Simulation summary

compound	method	interfacial energy [J m⁻²]
CoSi on Si(111), with segregated In	DFT (r2SCAN)	1.55
Zn in contact with CdTe(001)	DFT (r2SCAN)	0.38